First-principles data

* diamond cubic Si, N substitutional neighboring a Ge substitutional (N$_{\mathrm{Si}}$–Ge$_{\mathrm{Si}}$), charge 0, C3v symmetry: r²SCAN mean distance from N to 3 Si neighbours (for the defect's N, 64-site cell, one k-point) 1.856 Å, net spin moment 1 μB